DFT results

Task: estimate the r2SCAN+D4 result for Y2O2(CO3) (yttrium oxycarbonate) (#15).
Answer: magnetic moment 0.00 Bohr magnetons per atom

Task: estimate the PBEsol result for Zr4N5Te (#164).
Answer: magnetic moment 0.00 Bohr magnetons per atom

Task: estimate the HSE06 result for BiZrO4 (#2).
Answer: magnetic moment 0.00 Bohr magnetons per atom

Q: What does r2SCAN give for Ba4Ir6O19 (#197)?
A: The magnetic moment is 0.00 Bohr magnetons per atom.

Q: What does r2SCAN+rVV10 give for Li2C5O5·2H2O (#15)?
A: The magnetic moment is 0.00 Bohr magnetons per atom.

Q: What does r2SCAN give for Pd2W2Mo3N3 (#156)?
A: The magnetic moment is 0.00 Bohr magnetons per atom.

Q: What does r2SCAN+rVV10 give for GaAlAs2 (#186)?
A: The magnetic moment is 0.00 Bohr magnetons per atom.

Task: estimate the r2SCAN+rVV10 result for ZnSn2Se5 (P-1).
Answer: magnetic moment 0.00 Bohr magnetons per atom